Calculated properties

the reaction SiHCl* → SiH* + Cl* on Si-terminated ZrSi2(021) (axes c < a < b); r²SCAN+rVV10//rev-vdW-DF2 (remark: the same calculation in rev-vdW-DF2 missed its lab check); intrinsic activation energy of the surface step, from the adsorbed reactant: 0.47 eV
gas-phase dissociative electron attachment e⁻ + SiMe(OMe)2 → SiMe(OMe)⁻ + OCH3; CCSD(T)//ωB97X-D3(BJ) (remark: not checked against measurements); reaction threshold energy from thermochemistry at 0 K: 3.24 eV
wurtzite aluminium nitride [P6$_{3}$mc], Mg$_{Al}$–H$_{i}$ complex, lowest-energy configuration for each charge state; HSE06 (remark: not checked against measurements); thermodynamic transition level ε(+1/0) relative to the valence band maximum at a hydrostatic volumetric strain of -1.5%: 0.109 eV; thermodynamic transition level ε(+1/0) relative to the valence band maximum at a hydrostatic volumetric strain of +1.5%: 0.135 eV; ε(+1/0) − E$_{VBM}$ at -2% biaxial (001) strain: 0.166 eV; ε(+1/0) − E$_{VBM}$ at +2% biaxial (001) strain: 0.063 eV; CTL (+1/0) from the valence band edge at -1% strain, [100] uniaxial loading, most favourable orientation: 0.136 eV; CTL (+1/0) from the valence band edge at +1% strain, [100] uniaxial loading, most favourable orientation: 0.112 eV
thermal ALD of Ir on Ir(111) from Ir(cod)Cp, then N2H4, doses: 10 Pa for 2 s then 100 Pa for 10 s, with 5 s purges, cod: 1,5-cyclooctadiene; a mean-field microkinetic model on rev-vdW-DF2 (worse than guessing on published processes) (remark: this model missed its lab check; the model has no sink for the precursor's carbon, so any that stays limits growth; no growth of Ir, with solid C favoured; that may be false, as this functional puts deposition too far uphill); net Ir growth per cycle at 200 °C: 0.00 atoms/nm²; net Ir growth per cycle at 300 °C: 0.00 atoms/nm²
gaseous Hf(NH2)2⁻, doublet, anion of: diamidohafnium; ωB97X-D3(BJ) (remark: more diffuse functions might bind the anion more); Hirshfeld charge of the hafnium atom: -0.32 e; net Hirshfeld charge per NH₂ group: -0.34 e; Hirshfeld spin population on the Hf atom: 0.99; integrated Hirshfeld spin density on each amido ligand: 0.00
beta-gallia, N$_{i}$ defect, lowest-energy configuration for each charge state; HSE06 (remark: the supercell may bias an open shell's anisotropy; not checked against measurements); thermodynamic transition level ε(+1/0) relative to the valence band maximum at a hydrostatic volumetric strain of -1.5%: 2.141 eV; thermodynamic transition level ε(+1/0) relative to the valence band maximum at a hydrostatic volumetric strain of +1.5%: 2.168 eV; ε(+1/0) − E$_{VBM}$ at -2% biaxial (001) strain: 2.320 eV; ε(+1/0) − E$_{VBM}$ at +2% biaxial (001) strain: 1.876 eV; defect level E(+1/0) − E$_{v}$, uniaxially stressed along [100] to -1% strain: 2.152 eV; defect level E(+1/0) − E$_{v}$, uniaxially stressed along [100] to +1% strain: 2.152 eV
orthorhombic Pca2_1 HfO$_{2}$:Zr with Zr on 50% of cation sites and the dopants put into adjacent cation planes in turn, the planes normal to the polar phase's c axis, uniform P → −P switching, polar ↔ spacer layer conversion, unstressed Hf$_{16}$Zr$_{16}$O$_{64}$ cell; PBEsol (remark: the same calculation in r2SCAN+rVV10 missed its lab check; another path to the same state is lower; real films switch at far lower fields); intrinsic E$_{c}$ from the steepest slope of the path (forward): 16.7 MV/cm; intrinsic E$_{c}$ from the steepest slope of the path (backward): 16.6 MV/cm
non-crystalline Si$_{3}$N$_{4}$ with 4.3 surface NH$_{2}$ and 4.3 surface NH per square nanometer, reaction C2H3O2* + H* → CH4 + CO2* at a full inhibitor layer of acetic acid (bound by AcOH + NH2* → C2H3O2* + NH3; 4.3 per nm²), slab cell with a surface area of 1.16 nm²; transition-state theory on HSE06-D3(BJ)//r²SCAN+rVV10 (remark: r2SCAN+rVV10 missed its lab check on layers' densities and losses; its edge-sharing tetrahedra may be unusually reactive; one patch of a glass that a learned potential made; the slab has a lower form; with estimated vibrations); log10 k$_{fwd}$ (k$_{fwd}$ in s⁻¹) at 250 °C: -24.1
dissociation of adsorbed CH$_{2}$CH$_{2}$I into adsorbed C$_{2}$H$_{4}$ and I on Ni(111); optB88-vdW//rev-vdW-DF2 (remark: the same calculation in rev-vdW-DF2 missed its lab check; the saddle is mainly another motion than the bond's breaking); intrinsic activation energy of the surface step, from the adsorbed reactant: 0.10 eV
α-cristobalite SiO$_{2}$(101) surface with 4.9 single silanol groups per nm², band of the Mo-O stretch of O bonded to Mo and Si (mixed with the Si-O stretch of O bonded to Mo and Si; one mode per cell) at the reacting site before the step O-MoCl4* + H2O + H2O → O-MoCl3(OH)* + HCl + H2O (earlier: MoCl5 binds at O-H and loses Cl as HCl), A$_{cell}$ = 1.6 nm²; rev-vdW-DF2; bond length averaged over the stretching bonds: 1.803 Å
the gas-phase dissociation TeCl(OMe) → Te(OMe) + Cl; ωB97M-V//ωB97X-D3(BJ) (remark: not checked against measurements); bond dissociation energy at 0 K: 2.72 eV
Ge-doped polar orthorhombic ZrO$_{2}$ (Pca2₁) with Ge on 6.25% of cation sites, biaxially strained (+2%) (111) film, single Zr$_{30}$Ge$_{2}$O$_{64}$ SQS, coherent polarization reversal, O-crossing path through Pbcm (cation planes traversed); r²SCAN+rVV10 (remark: the polar phase is strongly distorted); mean anion displacement relative to the cations: 0.883 Å; anion effective charge Z$_{eff}$ averaged over its displacement: -2.03 e
gaseous MoF5Cl, name: chloropentafluoromolybdenum; PBE0-D3(BJ)//ωB97X-D3(BJ) (remark: not checked against measurements); VIE: 12.77 eV; IE_ad: 11.50 eV; EA_vert: 3.85 eV; adiabatic electron affinity (AEA): 4.26 eV; VDE (anion): 4.61 eV
gas-phase insertion TiCpCl3 + SiCl2 → Ti(SiCl3)CpCl2; r²SCAN-D4//ωB97X-D3(BJ) (remark: the same calculation in ωB97M-V missed its lab check on activation energies); enthalpy barrier at 298 K with respect to the free reactants on the singlet potential energy surface: -17.4 kJ/mol
the reaction RuO4* → RuO3* + O* on Ru(0001) precovered with 7.9 NH per nm², 1.02 nm² cell; harmonic transition-state theory on rev-vdW-DF2 (remark: this method missed its lab check on clean surfaces' barriers; the layer rearranges into a higher form than its reference, and a lower one may exist; may be too fast, as any rise to the separated fragments isn't counted); log10 of the reactive sticking coefficient at 300 °C, neglecting site blocking by the layer: 0.0
polar o-HfO$_{2}$ with 3.12% of the cations replaced by Ca and 1.56% of the O sites left vacant as compensation, (001) film, -3% biaxial strain, Hf$_{31}$CaO$_{63}$ SQS cell, single domain, axis 1 = long axis, axis 3 ∥ P (fluorite reference); PBEsol (remark: not checked against measurements; functionals disagree widely); effective thin-film piezoelectric coefficient d$_{33}$,f (substrate-clamped, along the surface normal): -0.90 pm/V
arsenic-doped 2H-WS$_{2}$ (P63/mmc) at a doping concentration of 2.3×10²¹ cm⁻³ (6.25% of S sites), bulk layered structure, periodically repeated neutral impurities, r2SCAN+rVV10 lattice of the pure host, spin-orbit coupling not included; r²SCAN on r²SCAN+rVV10 geometries (remark: the same calculation in HSE06 missed its lab check); conductivity effective mass along c for the undoped host with rigid bands at the same hole concentration: 1.12 m₀; optical effective mass in the plane normal to c of the pure host with the Fermi level rigidly shifted to give the same hole density: 0.761 m₀
H$_{2}$SO$_{4}$-assisted hydrolysis of the B-O bond in B(OH)$_{2}$-OSi(OH)$_{3}$ (a borosilicate glass cluster model) in aqueous solution, associative route in 1 M pre-associated etchant with 3 extra explicit solvent waters; ωB97M-V/SMD//B3LYP-D4 (remark: this method missed its lab check); E$_{elec}$(RC) rel. to isolated reactants: -44.7 kJ/mol; electronic energy of the first saddle point (B–O bond formation) measured from the separated reactants: -24.3 kJ/mol; electronic energy change from the separated reactants to the first intermediate (adduct): -37.5 kJ/mol; relative electronic energy of TS2 (2 H transfers, separated reactants as zero): -11.5 kJ/mol; relative electronic energy of the second intermediate (adduct, separated reactants set to zero): -12.7 kJ/mol; electronic energy ΔE of the third TS (rupture of the B–O bond) measured from the isolated reactants: -9.3 kJ/mol
reaction CuCl* → Cu* + Cl* on Al-terminated θ-CuAl2(001) precovered with 15.7 Al per nm², lateral cell area: 1.46 nm²; RPBE//rev-vdW-DF2 (remark: the surface itself rearranges); saddle-point energy with respect to the gaseous reactant: -2.73 eV
tetragonal lead titanium oxide [P4mm], Fe$_{Ti}$ defect; HSE06 (remark: this charge state isn't settled); nearest-neighbour Fe–O distance, charge state -1: 1.81 Å; Fe displacement from the ideal lattice site, charge state -1: 0.10 Å; nearest-neighbour Fe–O distance, charge state -2: 1.90 Å; Fe displacement from the ideal lattice site, charge state -2: 0.20 Å; nearest-neighbour Fe–O distance, charge state -4: 1.91 Å; Fe displacement from the ideal lattice site, charge state -4: 0.23 Å
aluminium oxide (Al$_{2}$O$_{3}$) [R$\bar{3}$c], corundum structure, equibiaxial tensile strain in the (10$\bar{1}$0) plane, out-of-plane stress relaxed; PBEsol; average in-plane true stress at 0.8% biaxial strain: 3.92 GPa; average in-plane true stress at 2% biaxial strain: 9.43 GPa; average in-plane true stress at 4% biaxial strain: 17.6 GPa; average in-plane true stress at 6% biaxial strain: 24.3 GPa; average in-plane true stress at 8% biaxial strain: 29.6 GPa
clean (0001) surface of cobalt, HfCl4 adsorbed on a full inhibitor layer of butanal (bound by butanal → C4H7O* + ½ H2; 6.1 per nm²), 1.47 nm² surface unit cell, gas-phase pressure of 10 Pa; transition-state theory on optB88-vdW//r²SCAN+rVV10 (remark: not checked against measurements; with estimated vibrations); common logarithm of the fraction of sites occupied by the intact molecule at equilibrium at 250 °C, disregarding reactions: -9.0
aqueous [Pd(NH$_{3}$)$_{4}$]²⁺ ion, square-planar coordination, spin singlet; B3LYP-D4/C-PCM with no outer waters; N–H bond length for the most positively charged H: 1.025 Å; zero-point energy: 413.0 kJ/mol; harmonic frequency ω of the symmetric stretching vibration of the bonds around Pd: 477 1/cm; coordination number of Pd: 4
fragmentation of gas-phase AgCl(CO)⁺ to CO⁺ and neutral AgCl; ωB97M-V//ωB97X-D3(BJ) (remark: not checked against measurements); dissociation energy D_0: 5.42 eV
diamond cubic Si [Fd-3m], As on Si's site next to a vacancy of Si, charge 0, spin 1/2, about Cs symmetry, nucleus: Si with 3 Si at 2.34 Å, with the most spin; HSE06; Voronoi atomic spin population ρ: 0.539 electrons; atomic s spin population ρ$_{s}$ (PAW sphere): 0.038 electrons; p-projected spin magnetization within the atom's PAW sphere: 0.179 electrons; d-projected spin magnetization within the atom's PAW sphere: -0.002 electrons
4H-carborundum, Ag$_{i}$ defect, most stable configuration on the diffusion path; r²SCAN (remark: a rival form or path lies close; not checked against measurements); relaxation volume for q = +1, E$_{F}$ at the VBM: 19.1 Å³; relaxation volume for q = +1, E$_{F}$ at the CBM: 19.4 Å³
gas-phase dissociative ionization e⁻ + GeHMeCl → GeHCl⁺ + CH3 + 2 e⁻; r²SCAN-D4//ωB97X-D3(BJ) (remark: not checked against measurements); reaction threshold energy from thermochemistry at 0 K: 11.01 eV
alpha-tellurium(IV) oxide, Cu$_{i}$ defect, Cu chemical potential of 0 eV relative to its elemental reference; r²SCAN with HSE06 band edges (remark: a lower state may be missing; not checked against measurements); energy of formation for net charge +3 with the electron chemical potential at the VBM: -2.65 eV; energy of formation for net charge +2 with the electron chemical potential at the VBM: -2.37 eV; energy of formation for net charge +1 with the electron chemical potential at the VBM: -0.84 eV; energy of formation for net charge 0 with the electron chemical potential at the VBM: 2.61 eV; energy of formation for net charge -1 with the electron chemical potential at the VBM: 4.99 eV; E$_{form}$ (E$_{F}$ at midgap): 1.24 eV
reaction GeCl$_{2}$(OH$_{2}$)(g) + e⁻ → GeCl(OH$_{2}$)⁺(g) + Cl(g) + 2e⁻; CCSD(T)//ωB97X-D3(BJ) (remark: not checked against measurements); reaction threshold energy from thermochemistry at 0 K: 10.58 eV
gas-phase reaction cyclo[C(CH2CH3)(SiCl3)CHCHCHCH] → EtCp + SiCl3; CCSD(T)//PBE0-D3(BJ) (remark: not checked against measurements); reaction enthalpy at 298 K: 307.9 kJ/mol
regular Si-O bond near the interface of HfO2/SiO2 on Si(001), 1.7 Å into the amorphous SiO2 from interface 1, the upper (001) face of Si against SiO2, total charge 0, reaction: among the atoms of Si-O + H2O, a step that breaks Hf-O and O-H and forms O-H and Si-O; HSE06 (remark: one path at one site in one model; a more direct path may be much lower; an end point may not be fully relaxed; not checked against measurements); relative energy of the transition state (zero: separated neutral site and H$_{2}$O gas molecule): 1.54 eV
a-InGaZnO$_{4}$ model prepared by cooling at 270 K/ps, O atom (bonded to 1 In and 2 Ga; 3.73 Å from the defect) at an O vacancy (charge +2; the missing O was bonded to 1 In and 2 Zn; nearest metals Zn at 1.9 Å, Zn at 2.3 Å, In at 2.4 Å, Zn at 3.3 Å and In at 3.3 Å); HSE06 on r²SCAN geometries (remark: such values missed their lab check; a learned potential made the glass); C_Q(¹⁷O): 3.62 MHz